DFT results

## bare Cu(111) slab, surface Cu atom (bonded to 9 Cu, and to Ta of the adsorbate; 0.1 Å below the adsorbate-free surface's top heavy atom) beside intact adsorbed TaCl5, coverage 1.14 per nm²
r2SCAN on r2SCAN+rVV10 geometries results
Bader charge on Cu in the ground state: -0.28 e
atoms-in-molecules (AIM) charge on Cu with the core vacancy present and its charge counted: 0.18 e